{"compound": "cesium thorium iodide (Cs₂ThI₆)", "space_group": "P3̄m1", "system": "(0001) surface plane, 6.8 Å film", "method": "HSE06", "valence band maximum below the vacuum level [eV]": 6.62}
{"compound": "perovskite LuGaO3", "space_group": "Pnma", "system": "(100) surface, 11.0 Å film", "method": "HSE06", "valence band maximum below the vacuum level [eV]": 7.25}